| compound | symmetry | theory | result |
|---|---|---|---|
| hexagonal Hf$_{2}$Co$_{3}$Ga | P6$_{3}$/mmc | r²SCAN | D(E$_{F}$) 0.41 per eV per atom |
| V5GaC2 | Immm | r²SCAN | resistivity–mean free path product along the worst axis 29.3 ×10⁻¹⁶ Ω m² |